First-principles data

binary-encounter-Bethe (BEB) theory on Hartree-Fock orbitals with an ωB97M-V threshold gives gaseous TiClBr3 (name: tribromochlorotitanium) (remark: not checked against measurements; Hartree-Fock's electronic state may differ from DFT's) a total electron-impact ionization cross section at 12 eV of 0.235 Å², a total electron-impact ionization cross section at 15 eV of 2.30 Å², a total electron-impact ionization cross section at 20 eV of 6.84 Å², a total electron-impact ionization cross section at 30 eV of 12.2 Å², a total electron-impact ionization cross section at 50 eV of 16.2 Å² and a total electron-impact ionization cross section at 70 eV of 16.8 Å². binary-encounter-Bethe (BEB) theory on Hartree-Fock orbitals with an ωB97M-V threshold predicts that gaseous InCl3(NH3) (name: amminetrichloroindium) (remark: not checked against measurements) has a total electron-impact ionization cross section at 12 eV of 0.290 Å², a total electron-impact ionization cross section at 15 eV of 2.40 Å², a total electron-impact ionization cross section at 20 eV of 6.08 Å², a total electron-impact ionization cross section at 30 eV of 10.9 Å², a total electron-impact ionization cross section at 50 eV of 15.0 Å² and a total electron-impact ionization cross section at 70 eV of 15.9 Å². binary-encounter-Bethe (BEB) theory on Hartree-Fock orbitals with an ωB97M-V threshold gives gaseous MoCl5(NH2) (name: amidopentachloromolybdenum) (remark: not checked against measurements; Hartree-Fock's electronic state may differ from DFT's) a total electron-impact ionization cross section at 12 eV of 0.190 Å², a total electron-impact ionization cross section at 15 eV of 2.23 Å², a total electron-impact ionization cross section at 20 eV of 7.28 Å², a total electron-impact ionization cross section at 30 eV of 14.2 Å², a total electron-impact ionization cross section at 50 eV of 20.0 Å² and a total electron-impact ionization cross section at 70 eV of 21.2 Å². binary-encounter-Bethe (BEB) theory on Hartree-Fock orbitals with an ωB97M-V threshold predicts that gaseous AuCl(CO) (name: carbonylchlorogold) (remark: not checked against measurements; Hartree-Fock's electronic state may differ from DFT's) has a total electron-impact ionization cross section at 12 eV of 0.458 Å², a total electron-impact ionization cross section at 15 eV of 1.58 Å², a total electron-impact ionization cross section at 20 eV of 3.83 Å², a total electron-impact ionization cross section at 30 eV of 7.21 Å², a total electron-impact ionization cross section at 50 eV of 10.2 Å² and a total electron-impact ionization cross section at 70 eV of 10.9 Å². binary-encounter-Bethe (BEB) theory on Hartree-Fock orbitals with an ωB97M-V threshold gives gaseous BeH2 (name: beryllium dihydride) (remark: not checked against measurements) a total electron-impact ionization cross section at 12 eV of 0.00900 Å², a total electron-impact ionization cross section at 15 eV of 0.540 Å², a total electron-impact ionization cross section at 20 eV of 1.46 Å², a total electron-impact ionization cross section at 30 eV of 2.47 Å², a total electron-impact ionization cross section at 50 eV of 2.99 Å² and a total electron-impact ionization cross section at 70 eV of 2.95 Å². binary-encounter-Bethe (BEB) theory on Hartree-Fock orbitals with an ωB97M-V threshold predicts that gaseous SnH2Br2 (name: dibromodihydridotin) (remark: not checked against measurements) has a total electron-impact ionization cross section at 12 eV of 0.529 Å², a total electron-impact ionization cross section at 15 eV of 2.61 Å², a total electron-impact ionization cross section at 20 eV of 5.99 Å², a total electron-impact ionization cross section at 30 eV of 9.93 Å², a total electron-impact ionization cross section at 50 eV of 12.4 Å² and a total electron-impact ionization cross section at 70 eV of 12.4 Å². binary-encounter-Bethe (BEB) theory on Hartree-Fock orbitals with an ωB97M-V threshold gives gaseous AlH2F (name: fluorodihydridoaluminium) (remark: not checked against measurements) a total electron-impact ionization cross section at 12 eV of 0.0455 Å², a total electron-impact ionization cross section at 15 eV of 0.472 Å², a total electron-impact ionization cross section at 20 eV of 1.49 Å², a total electron-impact ionization cross section at 30 eV of 3.01 Å², a total electron-impact ionization cross section at 50 eV of 4.15 Å² and a total electron-impact ionization cross section at 70 eV of 4.40 Å². binary-encounter-Bethe (BEB) theory on Hartree-Fock orbitals with an ωB97M-V threshold gives gaseous MnOCl (name: chlorooxomanganese) (remark: not checked against measurements; its ionization threshold is unsure; Hartree-Fock's electronic state may differ from DFT's; spin-contaminated) a total electron-impact ionization cross section at 12 eV of 0.0642 Å², a total electron-impact ionization cross section at 15 eV of 0.901 Å², a total electron-impact ionization cross section at 20 eV of 2.53 Å², a total electron-impact ionization cross section at 30 eV of 4.81 Å², a total electron-impact ionization cross section at 50 eV of 6.80 Å² and a total electron-impact ionization cross section at 70 eV of 7.33 Å². binary-encounter-Bethe (BEB) theory on Hartree-Fock orbitals with an ωB97M-V threshold predicts that gaseous ScCl3(NHMe2) (name: trichloro(dimethylamine)scandium) (remark: not checked against measurements; Hartree-Fock's electronic state may differ from DFT's) has a total electron-impact ionization cross section at 12 eV of 0.143 Å², a total electron-impact ionization cross section at 15 eV of 2.31 Å², a total electron-impact ionization cross section at 20 eV of 6.84 Å², a total electron-impact ionization cross section at 30 eV of 13.2 Å², a total electron-impact ionization cross section at 50 eV of 18.5 Å² and a total electron-impact ionization cross section at 70 eV of 19.6 Å². binary-encounter-Bethe (BEB) theory on Hartree-Fock orbitals with an ωB97M-V threshold gives gaseous AlH(OMe)2 (name: hydridodimethoxoaluminium) (remark: not checked against measurements) a total electron-impact ionization cross section at 12 eV of 0.149 Å², a total electron-impact ionization cross section at 15 eV of 1.12 Å², a total electron-impact ionization cross section at 20 eV of 3.36 Å², a total electron-impact ionization cross section at 30 eV of 7.11 Å², a total electron-impact ionization cross section at 50 eV of 10.4 Å² and a total electron-impact ionization cross section at 70 eV of 11.3 Å². binary-encounter-Bethe (BEB) theory on Hartree-Fock orbitals with an ωB97M-V threshold gives gaseous MeCHO (name: acetaldehyde) (remark: not checked against measurements) a total electron-impact ionization cross section at 12 eV of 0.163 Å², a total electron-impact ionization cross section at 15 eV of 0.485 Å², a total electron-impact ionization cross section at 20 eV of 1.56 Å², a total electron-impact ionization cross section at 30 eV of 3.58 Å², a total electron-impact ionization cross section at 50 eV of 5.50 Å² and a total electron-impact ionization cross section at 70 eV of 6.09 Å². binary-encounter-Bethe (BEB) theory on Hartree-Fock orbitals with an ωB97M-V threshold gives gaseous Sn(OH)4 (name: tetrahydroxotin) (remark: not checked against measurements) a total electron-impact ionization cross section at 12 eV of 0.0176 Å², a total electron-impact ionization cross section at 15 eV of 0.395 Å², a total electron-impact ionization cross section at 20 eV of 2.14 Å², a total electron-impact ionization cross section at 30 eV of 5.31 Å², a total electron-impact ionization cross section at 50 eV of 8.38 Å² and a total electron-impact ionization cross section at 70 eV of 9.46 Å². binary-encounter-Bethe (BEB) theory on Hartree-Fock orbitals with an ωB97M-V threshold gives gaseous SnMe3(O2CH) (name: (formato)trimethyltin) (remark: not checked against measurements) a total electron-impact ionization cross section at 12 eV of 0.389 Å², a total electron-impact ionization cross section at 15 eV of 1.54 Å², a total electron-impact ionization cross section at 20 eV of 5.13 Å², a total electron-impact ionization cross section at 30 eV of 10.6 Å², a total electron-impact ionization cross section at 50 eV of 15.4 Å² and a total electron-impact ionization cross section at 70 eV of 16.5 Å². binary-encounter-Bethe (BEB) theory on Hartree-Fock orbitals with an ωB97M-V threshold predicts that gaseous TiEtCl3 (name: trichloro(ethyl)titanium) (remark: not checked against measurements; Hartree-Fock's electronic state may differ from DFT's) has a total electron-impact ionization cross section at 12 eV of 0.187 Å², a total electron-impact ionization cross section at 15 eV of 1.52 Å², a total electron-impact ionization cross section at 20 eV of 5.71 Å², a total electron-impact ionization cross section at 30 eV of 11.4 Å², a total electron-impact ionization cross section at 50 eV of 16.1 Å² and a total electron-impact ionization cross section at 70 eV of 17.2 Å². binary-encounter-Bethe (BEB) theory on Hartree-Fock orbitals with an ωB97M-V threshold gives gaseous InHFCl (name: chlorofluorohydridoindium) (remark: not checked against measurements) a total electron-impact ionization cross section at 12 eV of 0.0312 Å², a total electron-impact ionization cross section at 15 eV of 0.721 Å², a total electron-impact ionization cross section at 20 eV of 2.41 Å², a total electron-impact ionization cross section at 30 eV of 4.76 Å², a total electron-impact ionization cross section at 50 eV of 7.06 Å² and a total electron-impact ionization cross section at 70 eV of 7.76 Å². binary-encounter-Bethe (BEB) theory on Hartree-Fock orbitals with an ωB97M-V threshold gives gaseous SiF3(O2CH) (name: trifluoro(formato)silane) (remark: not checked against measurements) a total electron-impact ionization cross section at 12 eV of 0.00167 Å², a total electron-impact ionization cross section at 15 eV of 0.193 Å², a total electron-impact ionization cross section at 20 eV of 0.883 Å², a total electron-impact ionization cross section at 30 eV of 3.54 Å², a total electron-impact ionization cross section at 50 eV of 6.68 Å² and a total electron-impact ionization cross section at 70 eV of 8.05 Å². binary-encounter-Bethe (BEB) theory on Hartree-Fock orbitals with an ωB97M-V threshold predicts that gaseous SO(OH)2 (name: sulfurous acid) (remark: not checked against measurements) has a total electron-impact ionization cross section at 12 eV of 0.0720 Å², a total electron-impact ionization cross section at 15 eV of 0.379 Å², a total electron-impact ionization cross section at 20 eV of 1.44 Å², a total electron-impact ionization cross section at 30 eV of 3.70 Å², a total electron-impact ionization cross section at 50 eV of 6.03 Å² and a total electron-impact ionization cross section at 70 eV of 6.90 Å². binary-encounter-Bethe (BEB) theory on Hartree-Fock orbitals with an ωB97M-V threshold predicts that gaseous GeMe3(NCO) (name: (isocyanato)trimethylgermane) (remark: not checked against measurements) has a total electron-impact ionization cross section at 12 eV of 0.291 Å², a total electron-impact ionization cross section at 15 eV of 1.26 Å², a total electron-impact ionization cross section at 20 eV of 4.50 Å², a total electron-impact ionization cross section at 30 eV of 9.71 Å², a total electron-impact ionization cross section at 50 eV of 14.3 Å² and a total electron-impact ionization cross section at 70 eV of 15.4 Å². binary-encounter-Bethe (BEB) theory on Hartree-Fock orbitals with an ωB97M-V threshold predicts that gaseous TiCl3(OAc) (name: (acetato)trichlorotitanium) (remark: not checked against measurements; Hartree-Fock's electronic state may differ from DFT's) has a total electron-impact ionization cross section at 12 eV of 0.0970 Å², a total electron-impact ionization cross section at 15 eV of 1.29 Å², a total electron-impact ionization cross section at 20 eV of 5.11 Å², a total electron-impact ionization cross section at 30 eV of 11.0 Å², a total electron-impact ionization cross section at 50 eV of 16.2 Å² and a total electron-impact ionization cross section at 70 eV of 17.7 Å². binary-encounter-Bethe (BEB) theory on Hartree-Fock orbitals with an ωB97M-V threshold gives gaseous AlMe(OH)2 (name: dihydroxo(methyl)aluminium) (remark: not checked against measurements) a total electron-impact ionization cross section at 12 eV of 0.113 Å², a total electron-impact ionization cross section at 15 eV of 0.677 Å², a total electron-impact ionization cross section at 20 eV of 2.61 Å², a total electron-impact ionization cross section at 30 eV of 5.54 Å², a total electron-impact ionization cross section at 50 eV of 8.12 Å² and a total electron-impact ionization cross section at 70 eV of 8.84 Å². binary-encounter-Bethe (BEB) theory on Hartree-Fock orbitals with an ωB97M-V threshold gives gaseous BCl3(NCMe) (name: (acetonitrile)trichloroboron) (remark: not checked against measurements) a total electron-impact ionization cross section at 12 eV of 0.432 Å², a total electron-impact ionization cross section at 15 eV of 2.46 Å², a total electron-impact ionization cross section at 20 eV of 6.20 Å², a total electron-impact ionization cross section at 30 eV of 11.6 Å², a total electron-impact ionization cross section at 50 eV of 16.2 Å² and a total electron-impact ionization cross section at 70 eV of 17.1 Å². binary-encounter-Bethe (BEB) theory on Hartree-Fock orbitals with an ωB97M-V threshold gives gaseous ZrOBr2 (name: dibromooxozirconium) (remark: not checked against measurements; Hartree-Fock's electronic state may differ from DFT's) a total electron-impact ionization cross section at 12 eV of 0.186 Å², a total electron-impact ionization cross section at 15 eV of 2.10 Å², a total electron-impact ionization cross section at 20 eV of 5.43 Å², a total electron-impact ionization cross section at 30 eV of 9.31 Å², a total electron-impact ionization cross section at 50 eV of 12.2 Å² and a total electron-impact ionization cross section at 70 eV of 12.7 Å². binary-encounter-Bethe (BEB) theory on Hartree-Fock orbitals with an ωB97M-V threshold predicts that gaseous MoHF4 (name: tetrafluorohydridomolybdenum) (remark: not checked against measurements; Hartree-Fock's electronic state may differ from DFT's) has a total electron-impact ionization cross section at 12 eV of 0.0502 Å², a total electron-impact ionization cross section at 15 eV of 0.146 Å², a total electron-impact ionization cross section at 20 eV of 0.757 Å², a total electron-impact ionization cross section at 30 eV of 3.10 Å², a total electron-impact ionization cross section at 50 eV of 5.70 Å² and a total electron-impact ionization cross section at 70 eV of 6.88 Å². binary-encounter-Bethe (BEB) theory on Hartree-Fock orbitals with an ωB97M-V threshold gives gaseous ZnHCl (name: chlorohydridozinc) (remark: not checked against measurements) a total electron-impact ionization cross section at 12 eV of 0.0924 Å², a total electron-impact ionization cross section at 15 eV of 1.09 Å², a total electron-impact ionization cross section at 20 eV of 2.69 Å², a total electron-impact ionization cross section at 30 eV of 4.67 Å², a total electron-impact ionization cross section at 50 eV of 6.24 Å² and a total electron-impact ionization cross section at 70 eV of 6.54 Å². binary-encounter-Bethe (BEB) theory on Hartree-Fock orbitals with an ωB97M-V threshold predicts that gaseous MoH6 (name: molybdenum hexahydride) (remark: not checked against measurements; Hartree-Fock's electronic state may differ from DFT's) has a total electron-impact ionization cross section at 12 eV of 0.292 Å², a total electron-impact ionization cross section at 15 eV of 1.54 Å², a total electron-impact ionization cross section at 20 eV of 3.79 Å², a total electron-impact ionization cross section at 30 eV of 6.45 Å², a total electron-impact ionization cross section at 50 eV of 8.10 Å² and a total electron-impact ionization cross section at 70 eV of 8.30 Å². binary-encounter-Bethe (BEB) theory on Hartree-Fock orbitals with an ωB97M-V threshold predicts that gaseous PtO(OH) (name: hydroxooxoplatinum) (remark: not checked against measurements; its ionization threshold is unsure; Hartree-Fock's electronic state may differ from DFT's) has a total electron-impact ionization cross section at 12 eV of 0.104 Å², a total electron-impact ionization cross section at 15 eV of 0.730 Å², a total electron-impact ionization cross section at 20 eV of 2.29 Å², a total electron-impact ionization cross section at 30 eV of 4.83 Å², a total electron-impact ionization cross section at 50 eV of 7.16 Å² and a total electron-impact ionization cross section at 70 eV of 7.92 Å². binary-encounter-Bethe (BEB) theory on Hartree-Fock orbitals with an ωB97M-V threshold predicts that gaseous RuFCl (name: chlorofluororuthenium) (remark: not checked against measurements; Hartree-Fock's electronic state may differ from DFT's) has a total electron-impact ionization cross section at 12 eV of 0.0719 Å², a total electron-impact ionization cross section at 15 eV of 0.845 Å², a total electron-impact ionization cross section at 20 eV of 2.62 Å², a total electron-impact ionization cross section at 30 eV of 5.25 Å², a total electron-impact ionization cross section at 50 eV of 7.55 Å² and a total electron-impact ionization cross section at 70 eV of 8.20 Å². binary-encounter-Bethe (BEB) theory on Hartree-Fock orbitals with an ωB97M-V threshold predicts that gaseous HfH3(SH) (name: trihydrido(sulfanyl)hafnium) (remark: not checked against measurements; Hartree-Fock's electronic state may differ from DFT's) has a total electron-impact ionization cross section at 12 eV of 0.298 Å², a total electron-impact ionization cross section at 15 eV of 1.95 Å², a total electron-impact ionization cross section at 20 eV of 4.63 Å², a total electron-impact ionization cross section at 30 eV of 7.62 Å², a total electron-impact ionization cross section at 50 eV of 9.42 Å² and a total electron-impact ionization cross section at 70 eV of 9.54 Å². binary-encounter-Bethe (BEB) theory on Hartree-Fock orbitals with an ωB97M-V threshold gives gaseous NCO (name: the neutral radical of the isocyanato ligand) (remark: not checked against measurements) a total electron-impact ionization cross section at 12 eV of 0.000211 Å², a total electron-impact ionization cross section at 15 eV of 0.138 Å², a total electron-impact ionization cross section at 20 eV of 0.674 Å², a total electron-impact ionization cross section at 30 eV of 1.94 Å², a total electron-impact ionization cross section at 50 eV of 3.25 Å² and a total electron-impact ionization cross section at 70 eV of 3.75 Å². binary-encounter-Bethe (BEB) theory on Hartree-Fock orbitals with an ωB97M-V threshold gives gaseous Ge(OH)2 (name: dihydroxogermanium) (remark: not checked against measurements) a total electron-impact ionization cross section at 12 eV of 0.239 Å², a total electron-impact ionization cross section at 15 eV of 0.782 Å², a total electron-impact ionization cross section at 20 eV of 2.10 Å², a total electron-impact ionization cross section at 30 eV of 4.18 Å², a total electron-impact ionization cross section at 50 eV of 5.98 Å² and a total electron-impact ionization cross section at 70 eV of 6.48 Å². binary-encounter-Bethe (BEB) theory on Hartree-Fock orbitals with an ωB97M-V threshold predicts that gaseous TiF4(AsH3) (name: (arsine)tetrafluorotitanium) (remark: not checked against measurements; Hartree-Fock's electronic state may differ from DFT's) has a total electron-impact ionization cross section at 12 eV of 0.109 Å², a total electron-impact ionization cross section at 15 eV of 0.514 Å², a total electron-impact ionization cross section at 20 eV of 2.06 Å², a total electron-impact ionization cross section at 30 eV of 5.56 Å², a total electron-impact ionization cross section at 50 eV of 8.90 Å² and a total electron-impact ionization cross section at 70 eV of 10.1 Å². binary-encounter-Bethe (BEB) theory on Hartree-Fock orbitals with an ωB97M-V threshold predicts that gaseous RuO2Br2 (name: dibromodioxoruthenium) (remark: not checked against measurements; its ionization threshold is unsure; Hartree-Fock's electronic state may differ from DFT's) has a total electron-impact ionization cross section at 12 eV of 0.292 Å², a total electron-impact ionization cross section at 15 eV of 1.72 Å², a total electron-impact ionization cross section at 20 eV of 4.62 Å², a total electron-impact ionization cross section at 30 eV of 8.84 Å², a total electron-impact ionization cross section at 50 eV of 12.4 Å² and a total electron-impact ionization cross section at 70 eV of 13.3 Å².